Computed values

Crystal  Symmetry  Theory  Remark  Result
alpha-BiB3O6  C2  r2SCAN shifted to the HSE06 gap+SOC  -  energy at which direct absorption first reaches 1 per micrometre 5.14 eV; computed E_onset − E_g 0.28 eV; energy at which direct absorption first reaches 10 per micrometre 5.26 eV; direct absorption coefficient at 589 nm 0.00 per μm; photovoltaic efficiency limit of a 0.5 μm film from direct optical transitions 0.0 %
monoclinic HfTi₂NiPd₃As₄  Pm  r2SCAN  -  stiffness matrix element C44 62.0 GPa; stiffness matrix element C55 59.0 GPa; stiffness matrix element C66 66.9 GPa; stiffness matrix element C15 -2.8 GPa; stiffness matrix element C25 2.2 GPa; stiffness matrix element C35 -7.2 GPa
orthorhombic scandium indium oxide (Sc₃InO)  Imma  r2SCAN  -  CIELAB lightness L* 74; a* value 3; b* coordinate in CIELAB colour space -2; chroma (C*_ab) 4
trigonal SrGaSiH  P3m1  r2SCAN+SOC  -  valence-band split-off energy 0.088 eV; valence-band spin-splitting energy 6 meV; conduction-electron spin splitting 0.00 meV; spin-splitting parameter α of the conduction band 0.22 eV Å
tetragonal Ba-Sr-In compound Ba₃Sr₁₂In  P4/mmm  r2SCAN  -  average volume per atom 54.1 Å3/atom
Cs4TeClF  P21/m  r2SCAN+rVV10  -  mean Bader basin volume V_Bader of Cs 39.3 Å³; mean Bader basin volume V_Bader of Te 62.7 Å³; mean Bader basin volume V_Bader of Cl 41.0 Å³; mean Bader basin volume V_Bader of F 17.9 Å³
K3NaHf2O6  C2/m  HSE06  -  computed smallest valence-to-conduction band separation at the same k-point 6.14 eV; computed band gap with SOC 6.09 eV; computed minimum vertical band gap in the presence of SOC 6.09 eV
NaTm(SO4)2  P21/m  r2SCAN  4f levels left out  first-order pressure coefficient of the electronic gap -32.0 meV/GPa; computed hydrostatic deformation potential of the gap (dE_g/dlnV) 1.16 eV; modulus of hydrostatic compression 36.4 GPa
Y6MgS8  Fm-3m  r2SCAN  -  CIELAB lightness L* 53; a* value 27; b* coordinate in CIELAB colour space 49; chroma (C*_ab) 56
monoclinic C₁₀H₁₆Br₆In₂P₂  Pm  r2SCAN+rVV10 shifted to the HSE06 gap  -  energy at which direct absorption first reaches 1 per micrometre 4.61 eV; computed E_onset − E_g 0.08 eV; energy at which direct absorption first reaches 10 per micrometre 4.84 eV; direct absorption coefficient at 589 nm 0.00 per μm; photovoltaic efficiency limit of a 0.5 μm film from direct optical transitions 0.0 %
CeYGa3  Cmcm  r2SCAN  -  formation energy from the elements -0.75 eV atom⁻¹
monoclinic (NS₂)(AsF₆)  C2/m  r2SCAN+rVV10  -  As 4s PDOS per atom integrated over occupied states 0.6; As 4s-band center vs. VBM (occupied states) -9.85 eV; As 4p PDOS per atom integrated over occupied states 0.9; As 4p-band center vs. VBM (occupied states) -6.08 eV; N 2p PDOS per atom integrated over occupied states 2.9; N 2p-band center vs. VBM (occupied states) -5.25 eV